Calculated properties

r2SCAN+rVV10 run on free-standing (110) slab of tetragonal (P42/nmc) HfO2 with 8 cation layers, bare slab, Miller indices for a 3.6 × 3.6 × 5.2 Å cell (remark: not checked against measurements; it may have no barrier to the lower form; only metastable) finished: CN_eff (cation layer 7 from the higher-E_vac side) = 6.3, CN_eff (cation layer 8 from the higher-E_vac side) = 4.9